First-principles data

At the r²SCAN level, Mn3S4 in Fd-3m shows a reflectance (λ = 450 nm) of 30 %, a reflectance (λ = 550 nm) of 29 %, a reflectance (λ = 633 nm) of 26 % and a reflectance (λ = 650 nm) of 27 %.